Computed values

1. NbSeBr3 (P2/c), holes: r²SCAN + spin-orbit coupling (remark: The undoped crystal's own electrons and holes change the coefficient by 10 μV/K or more up to 10¹⁹ per cm³ at 900 K, and the second set's often at heavier doping and lower temperature too. Those values hang on the gap, and on giving electrons and holes the same relaxation time. r2SCAN usually makes a gap too narrow. HSE06 gives these bands a gap of 1.68 eV) Seebeck coefficient at 900 K (doping 1e+18 per cm³) 54 μV/K, Seebeck coefficient at 900 K (doping 1e+19 per cm³) 477 μV/K, Seebeck coefficient at 900 K (doping 1e+20 per cm³) 321 μV/K, Seebeck coefficient at 900 K (doping 1e+21 per cm³) 123 μV/K
2. AgScF₄ (P2₁/c, monoclinic), hole-type charge carriers: r²SCAN + spin-orbit coupling Seebeck coefficient at 900 K (doping 1e+18 per cm³) 806 μV/K, Seebeck coefficient at 900 K (doping 1e+19 per cm³) 608 μV/K, Seebeck coefficient at 900 K (doping 1e+20 per cm³) 410 μV/K, Seebeck coefficient at 900 K (doping 1e+21 per cm³) 214 μV/K
3. stannous phosphite (SnHPO₃) (Cc, monoclinic), conduction electrons: r²SCAN + spin-orbit coupling Seebeck coefficient at 900 K (doping 1e+18 per cm³) -791 μV/K, Seebeck coefficient at 900 K (doping 1e+19 per cm³) -593 μV/K, Seebeck coefficient at 900 K (doping 1e+20 per cm³) -395 μV/K, Seebeck coefficient at 900 K (doping 1e+21 per cm³) -199 μV/K
4. ZnO (F-43m), holes: HSE06 + spin-orbit coupling Seebeck coefficient at 900 K (doping 1e+18 per cm³) 809 μV/K, Seebeck coefficient at 900 K (doping 1e+19 per cm³) 610 μV/K, Seebeck coefficient at 900 K (doping 1e+20 per cm³) 413 μV/K, Seebeck coefficient at 900 K (doping 1e+21 per cm³) 221 μV/K
5. La₃NbO₇ (Cmcm, orthorhombic), conduction electrons: r²SCAN + spin-orbit coupling Seebeck coefficient at 900 K (doping 1e+18 per cm³) -760 μV/K, Seebeck coefficient at 900 K (doping 1e+19 per cm³) -561 μV/K, Seebeck coefficient at 900 K (doping 1e+20 per cm³) -363 μV/K, Seebeck coefficient at 900 K (doping 1e+21 per cm³) -166 μV/K
6. melilite-type Sr₂ZnGe₂OS₆, hole-type charge carriers: r²SCAN + spin-orbit coupling Seebeck coefficient at 900 K (doping 1e+18 per cm³) 796 μV/K, Seebeck coefficient at 900 K (doping 1e+19 per cm³) 598 μV/K, Seebeck coefficient at 900 K (doping 1e+20 per cm³) 400 μV/K, Seebeck coefficient at 900 K (doping 1e+21 per cm³) 201 μV/K
7. Sr3GeN3 (R-3), holes: HSE06 + spin-orbit coupling Seebeck coefficient at 900 K (doping 1e+18 per cm³) 100 μV/K, Seebeck coefficient at 900 K (doping 1e+19 per cm³) 478 μV/K, Seebeck coefficient at 900 K (doping 1e+20 per cm³) 319 μV/K, Seebeck coefficient at 900 K (doping 1e+21 per cm³) 129 μV/K
8. BaZrTeO₆ (P3̄1c, trigonal), conduction electrons: r²SCAN + spin-orbit coupling Seebeck coefficient at 900 K (doping 1e+18 per cm³) -661 μV/K, Seebeck coefficient at 900 K (doping 1e+19 per cm³) -463 μV/K, Seebeck coefficient at 900 K (doping 1e+20 per cm³) -269 μV/K, Seebeck coefficient at 900 K (doping 1e+21 per cm³) -93 μV/K